{"compound": "RuCoNiGe6", "space_group": "No. 5", "method": "DFT (PBEsol)", "atomic volume [Å³ per atom]": 15.4}